Within DFT-PBE, Fe2Co2PdNi3 (space group Pmm2) (+2% biaxial strain in the (001) plane) is found to have an average DOS within approximately ±0.2 eV of the Fermi level of 0.732 states/eV per atom, a spin polarization around the Fermi energy of -58.96 % and a largest local magnetic moment (spin contribution) of 2.956 μB.

Within PW91, Ag6ZnSn (space group Pmm2) (at 5 GPa) is found to have an average DOS within approximately ±0.2 eV of the Fermi level of 0.323 states/eV per atom.